Calculated properties

Formula, Space group, System, Theory, Remark, Result
platinum digermanide (PtGe2), -, "(110)-oriented slab, around 11 angstroms thick, outermost platinum swapped out for nickel", HSE06 hybrid DFT, -, electronic density of states near the Fermi level (within about 0.2 eV) 0.274 states/eV per atom
CoNi5, P4/mmm, "(110) surface, 6.9 Å film", HSE06 hybrid DFT, "doubtful: the run may have ended in a false, metastable or unconverged electronic or spin state", electronic density of states near the Fermi level (within about 0.2 eV) 0.173 states/eV per atom; spin polarization around the Fermi energy -4.58 %; largest on-site spin moment 2.251 μB
La3IrNi2Zn3, -, "(10-10)-oriented slab, with a thickness of about 12 Å, orientation given in the ordered crystal's own axes", DFT (PBEsol), -, electronic density of states near the Fermi level (within about 0.2 eV) 0.726 states/eV per atom
IrSn4, -, "(100)-oriented slab, around 13 angstroms thick, outermost tin swapped out for lead", HSE06 hybrid DFT, doubtful, electronic density of states near the Fermi level (within about 0.2 eV) 0.456 states/eV per atom
Mn4Co3Ni(110) slab, "P4/mmm, no. 123", slab thickness = 6.0 Å, r2SCAN meta-GGA, -, electronic density of states near the Fermi level (within about 0.2 eV) 0.477 states/eV per atom; spin polarization around the Fermi energy -8.57 %; largest on-site spin moment 3.849 μB
La6In2Sb, -, "(10-10)-oriented slab, with a thickness of about 8 Å, orientation given in the ordered crystal's own axes", PBEsol+SOC, -, electronic density of states near the Fermi level (within about 0.2 eV) 1.738 states/eV per atom
CoCu2Al(010) slab, "C2/m, no. 12", slab thickness = 6.7 Å, r2SCAN meta-GGA, -, electronic density of states near the Fermi level (within about 0.2 eV) 0.451 states/eV per atom; spin polarization around the Fermi energy -13.13 %; largest on-site spin moment 1.763 μB
BaSrIn(110) slab, "F-43m, no. 216", slab thickness = 14.4 Å, DFT-LDA, -, electronic density of states near the Fermi level (within about 0.2 eV) 1.471 states/eV per atom
WCo5(10-10) slab, "P-62m, no. 189", slab thickness = 7.5 Å, GAM, -, electronic density of states near the Fermi level (within about 0.2 eV) 1.388 states/eV per atom; spin polarization around the Fermi energy -43.44 %; largest on-site spin moment 1.664 μB
LaCuIrGe2, I-4m2, "(100) surface, 6.3 Å film", DFT-LDA, -, electronic density of states near the Fermi level (within about 0.2 eV) 0.524 states/eV per atom
La2PdGe2(010) slab, "C2/m, no. 12", slab thickness = 8.8 Å, rev-vdW-DF2, -, electronic density of states near the Fermi level (within about 0.2 eV) 0.689 states/eV per atom
YAlSi, "I4_1md, no. 109", -, WC, -, electronic density of states near the Fermi level (within about 0.2 eV) 0.132 states/eV per atom
TiVSn(001) slab, "I4/mmm, no. 139", slab thickness = 14.3 Å, DFT (PBEsol), -, electronic density of states near the Fermi level (within about 0.2 eV) 0.723 states/eV per atom
YbCuSb, "P6_3mc, no. 186", -, rMS-RPBEl, doubtful, electronic density of states near the Fermi level (within about 0.2 eV) 0.074 states/eV per atom
TiCo3, I4/mmm, -, TASK, doubtful, electronic density of states near the Fermi level (within about 0.2 eV) 0.880 states/eV per atom; mean Fermi velocity ⟨vF⟩ 3.128 10⁵ m/s; spin polarization around the Fermi energy -68.44 %; largest on-site spin moment 1.501 μB
Y5SbBi4, "Immm, no. 71", -, SG4, -, electronic density of states near the Fermi level (within about 0.2 eV) 0.163 states/eV per atom
TaWAu(100) slab, "P4/nmm, no. 129", slab thickness = 6.6 Å, HSE06 hybrid DFT, -, electronic density of states near the Fermi level (within about 0.2 eV) 0.510 states/eV per atom
ScMoO2(11-20) slab, "R-3m, no. 166", slab thickness = 7.6 Å, r2SCAN+rVV10, -, electronic density of states near the Fermi level (within about 0.2 eV) 0.289 states/eV per atom
V2Al3(001) slab, "P4_132, no. 213", slab thickness = 8.3 Å, HSEsol, -, electronic density of states near the Fermi level (within about 0.2 eV) 0.545 states/eV per atom
Y3PTe2, P-3m1, -, DFT-LDA, -, electronic density of states near the Fermi level (within about 0.2 eV) 0.469 states/eV per atom
SmNi2B2C, I4/mmm, -, HSE06 hybrid DFT, -, electronic density of states near the Fermi level (within about 0.2 eV) 0.232 states/eV per atom; spin polarization around the Fermi energy 1.75 %; largest on-site spin moment 5.030 μB
Ir8Ni(110) slab, "I4/mmm, no. 139", slab thickness = 11.4 Å, DFT (PBEsol), -, electronic density of states near the Fermi level (within about 0.2 eV) 1.251 states/eV per atom
YPdNiIn(110) slab, "F-43m, no. 216", slab thickness = 4.6 Å, HSE06 hybrid DFT, -, electronic density of states near the Fermi level (within about 0.2 eV) 0.353 states/eV per atom
orthorhombic iridium monosilicide(110) slab, -, slab thickness = 9.8 Å, DFT-LDA, -, electronic density of states near the Fermi level (within about 0.2 eV) 0.397 states/eV per atom
ScNiAl4(110) slab, "P2_1/m, no. 11", slab thickness = 7.6 Å, AM05, -, electronic density of states near the Fermi level (within about 0.2 eV) 0.573 states/eV per atom
MgCu2Zn4, R-3m, "(0001) surface, 18.5 Å film", mBEEF, -, electronic density of states near the Fermi level (within about 0.2 eV) 0.265 states/eV per atom
Ti2TaZn, P4/mmm, -, AM05, -, electronic density of states near the Fermi level (within about 0.2 eV) 1.345 states/eV per atom; mean Fermi velocity ⟨vF⟩ 2.810 10⁵ m/s
ordered Mg0.75Zn0.25Ga(100) slab, "Immm, no. 71", slab thickness = 7.5 Å, DFT (PBEsol), doubtful, electronic density of states near the Fermi level (within about 0.2 eV) 0.353 states/eV per atom
YMnGe, -, "(001)-oriented slab, about 14 Å thick, orientation given in the ordered crystal's axes, with gallium in place of the outermost yttrium", HISS, -, electronic density of states near the Fermi level (within about 0.2 eV) 0.336 states/eV per atom; spin polarization around the Fermi energy -59.95 %; largest on-site spin moment 4.093 μB
Ti2Ag5(110) slab, "I4/mmm, no. 139", slab thickness = 6.1 Å, HSE06 hybrid DFT, -, electronic density of states near the Fermi level (within about 0.2 eV) 0.664 states/eV per atom
TiFe2Rh, "F-43m, no. 216", -, WC, -, electronic density of states near the Fermi level (within about 0.2 eV) 0.478 states/eV per atom; mean Fermi velocity ⟨vF⟩ 2.753 10⁵ m/s; spin polarization around the Fermi energy -44.79 %; largest on-site spin moment 2.878 μB
BaPt4Si4(100) slab, "I4/m, no. 87", slab thickness = 16.9 Å, DFT-LDA, -, electronic density of states near the Fermi level (within about 0.2 eV) 0.344 states/eV per atom